{"compound": "the reaction CH2CH(CH2)O* → CH2CHCH2* + O* on Ir(100)", "method": "rev-vdW-DF2", "C-O bond length in the transition state (breaking bond) [Å]": 2.12, "magnitude of the TS imaginary frequency with the slab atoms held fixed [cm^-1]": 323, "Q_ads^TS (Bader, net) [e]": -0.67, "change in forward activation energy on including zero-point energy [eV]": -0.08}